DFT results

Task: estimate the AM05 result for Fe2CoMn [P4/mmm].
Answer: mean density of states in a window of roughly ±0.2 eV centred on EF 1.149 states/eV per atom, spin polarisation near the Fermi level 13.25 % and maximum atom-resolved spin moment 2.273 Bohr magnetons

Q: What does GGA-PBE give for the (110) surface of MoGeSi [I4mm] (4.6-Å-thick slab)?
A: The mean density of states in a window of roughly ±0.2 eV centred on EF is 0.741 states/eV per atom.

Task: estimate the GGA-PBEsol result for the (100) surface of Zr2CN [P4/nmm] (8.2-Å-thick slab).
Answer: mean density of states in a window of roughly ±0.2 eV centred on EF 0.348 states/eV per atom

Task: estimate the rev-vdW-DF2 result for a two-dimensional crystal of HfSTe [P3m1] (2 ML).
Answer: mean density of states in a window of roughly ±0.2 eV centred on EF 0.163 states/eV per atom

Task: estimate the r²SCAN result for the (110) surface of CoFe [Pm-3m] (9.9-Å-thick slab).
Answer: mean density of states in a window of roughly ±0.2 eV centred on EF 0.396 states/eV per atom, spin polarisation near the Fermi level -38.86 % and maximum atom-resolved spin moment 3.091 Bohr magnetons

Q: What does GGA-PBE give for the (110) surface of CoTi [Pm-3m] (4.2 Å film) (remark: doubtful)?
A: The mean density of states in a window of roughly ±0.2 eV centred on EF is 0.878 states/eV per atom.

Task: estimate the GGA-PBEsol result for MnP-type PdSn.
Answer: mean density of states in a window of roughly ±0.2 eV centred on EF 0.234 states/eV per atom

Task: estimate the LDA result for Hf4CN2 [I4/mmm].
Answer: mean density of states in a window of roughly ±0.2 eV centred on EF 0.462 states/eV per atom, Hill shear modulus 129.6 GPa, E_VRH 329.6 GPa, stiffness matrix element C11 457.8 GPa, stiffness matrix element C12 164.7 GPa and stiffness matrix element C13 127.0 GPa

Q: What does GGA-PBEsol give for the (11-20) surface of TiCrC2 [R-3m] (4.4-Å-thick slab)?
A: The mean density of states in a window of roughly ±0.2 eV centred on EF is 0.598 states/eV per atom.

Task: estimate the rev-vdW-DF2 result for the (11-20) surface of WC-type TaN (7.3-Å-thick slab).
Answer: mean density of states in a window of roughly ±0.2 eV centred on EF 0.534 states/eV per atom

Q: What does r²SCAN give for the (11-20) surface of Hf2Ti2CN3 [R-3m] (4.7-Å-thick slab)?
A: The mean density of states in a window of roughly ±0.2 eV centred on EF is 0.489 states/eV per atom.

Q: What does PW91 give for the (101) surface of KFe2As2 [I4/mmm] (3.6-Å-thick slab)?
A: The mean density of states in a window of roughly ±0.2 eV centred on EF is 0.657 states/eV per atom, the spin polarisation near the Fermi level is -67.26 % and the maximum atom-resolved spin moment is 2.101 Bohr magnetons.

Task: estimate the LDA result for a (001) slab of WSi2 (roughly 8 Å in thickness, outermost Si sites occupied by As).
Answer: mean density of states in a window of roughly ±0.2 eV centred on EF 0.736 states/eV per atom

Task: estimate the WC result for BeNi [Pm-3m].
Answer: mean density of states in a window of roughly ±0.2 eV centred on EF 0.472 states/eV per atom and average Fermi velocity 4.558 10⁵ m/s

Task: estimate the GGA-PBEsol result for the (110) surface of TiVGe4 [F222] (8.6-Å-thick slab).
Answer: mean density of states in a window of roughly ±0.2 eV centred on EF 0.633 states/eV per atom, spin polarisation near the Fermi level 10.64 % and maximum atom-resolved spin moment 1.451 Bohr magnetons

Q: What does LDA give for Cr2SbTe [P-6m2]?
A: The mean density of states in a window of roughly ±0.2 eV centred on EF is 0.589 states/eV per atom, the average Fermi velocity is 3.946 10⁵ m/s, the spin polarisation near the Fermi level is 29.51 % and the maximum atom-resolved spin moment is 3.309 Bohr magnetons.